Relaxed structures from a DFT study of the aqueous cleavage of the Si-H bond of Si-H on the dimer of a nine-atom cage cut from Si(100) and capped with H (a cluster model of silicon) by HF2⁻ with NH4⁺; 3 further explicit waters, its parts already together

They can include metastable forms and fragments. Learned potentials proposed many of the starting structures.

The reactants' complex (2 F, 25 H, 1 N, 3 O and 9 Si atoms, singlet), relaxed in B3LYP-D4 in a continuum of water:
40
pbc="F F F"
Si -2.915 0.936 3.147
Si -0.897 -0.066 3.829
Si -0.93 -2.328 3.197
Si -0.972 -2.137 0.852
Si -3.208 -1.653 0.31
Si -3.312 0.631 0.847
Si -1.436 1.397 -0.338
Si 0.204 -0.13 0.381
H 1.32 -0.314 -0.575
Si 0.87 0.695 2.478
F 3.416 -0.746 -2.63
F 1.951 -2.524 -2.478
N 1.432 1.018 -3.345
O -0.355 -1.232 -3.249
O 3.912 0.923 -0.594
O 2.034 2.832 -1.221
H -4.04 0.35 3.931
H -2.873 2.395 3.445
H -0.681 0.149 5.287
H 0.305 -3.012 3.674
H -2.108 -3.073 3.719
H -0.427 -3.327 0.142
H -4.173 -2.495 1.067
H -3.468 -1.835 -1.146
H -4.589 1.287 0.45
H -1.679 1.321 -1.805
H -1.059 2.797 -0.001
H 2.151 0.091 2.939
H 1.025 2.175 2.472
H 2.64 -1.721 -2.532
H 1.432 1.736 -2.591
H 1.456 1.475 -4.262
H 2.276 0.418 -3.214
H 0.602 0.396 -3.28
H -1.103 -1.378 -2.652
H 0.37 -1.798 -2.905
H 4.829 1.22 -0.688
H 3.775 0.27 -1.323
H 1.503 3.057 -0.443
H 2.725 2.202 -0.896

The products' complex (2 F, 25 H, 1 N, 3 O and 9 Si atoms, singlet), relaxed in B3LYP-D4 in a continuum of water:
40
pbc="F F F"
Si 0.479 1.426 -3.842
Si -0.949 0.233 -2.402
Si -2.24 1.749 -1.155
Si -0.571 2.842 0.094
Si 0.389 4.395 -1.392
Si 1.781 2.996 -2.669
Si 2.949 1.922 -0.932
Si 1.121 1.191 0.357
H -2.969 -1.919 0.168
Si 0.303 -0.756 -0.674
F -0.934 -2.035 3.586
F 1.529 0.958 1.944
N -0.971 -3.922 1.791
O 1.844 -3.709 1.343
O -1.933 0.133 2.521
O 1.612 -1.69 3.17
H 1.378 0.473 -4.552
H -0.336 2.134 -4.868
H -1.755 -0.756 -3.17
H -3.016 2.701 -1.994
H -3.186 1.009 -0.275
H -1.033 3.422 1.382
H -0.64 5.109 -2.195
H 1.214 5.404 -0.673
H 2.68 3.728 -3.604
H 3.776 2.911 -0.188
H 3.815 0.799 -1.377
H 1.397 -1.647 -1.145
H -0.598 -1.519 0.223
H -3.673 -2.208 0.123
H -1.563 -3.67 0.994
H -1.036 -3.168 2.546
H -1.272 -4.83 2.158
H 1.7 -0.794 2.804
H 0.025 -3.975 1.484
H 1.854 -2.925 1.952
H -2.358 -0.154 1.701
H -1.565 -0.702 2.919
H 0.638 -1.787 3.368
H 2.115 -3.365 0.479

An intermediate (2 F, 25 H, 1 N, 3 O and 9 Si atoms, singlet), relaxed in B3LYP-D4 in a continuum of water:
40
pbc="F F F"
Si -1.62 -2.396 3.497
Si -2.293 -0.15 3.3
Si -0.35 1.161 3.195
Si 0.586 0.473 1.148
Si 1.618 -1.579 1.642
Si -0.24 -3.01 1.697
Si -1.26 -2.276 -0.285
Si -1.341 0.175 -0.199
H -1.384 0.32 -1.679
Si -3.244 0.223 1.176
F -1.353 2.192 -0.228
F -0.293 1.781 -4.067
N 0.824 -0.699 -3.567
O 3.045 -0.059 -2.015
O 2.734 2.672 -1.53
O 0.089 3.083 -2.136
H -2.826 -3.274 3.521
H -0.92 -2.591 4.8
H -3.198 0.21 4.43
H 0.557 0.936 4.356
H -0.7 2.611 3.177
H 1.547 1.49 0.641
H 2.414 -1.529 2.901
H 2.547 -2.002 0.55
H 0.129 -4.452 1.808
H -0.379 -2.763 -1.402
H -2.558 -2.995 -0.496
H -3.998 1.51 1.197
H -4.225 -0.851 0.848
H -0.47 2.743 -1.369
H 0.334 0.197 -3.78
H 1.654 -0.501 -2.952
H 0.185 -1.341 -3.084
H 1.136 -1.137 -4.44
H 3.111 -0.531 -1.171
H 2.971 0.895 -1.779
H 3.339 3.223 -2.052
H 2.922 2.898 -0.604
H -0.126 2.381 -3.171
H 1.036 2.963 -1.878
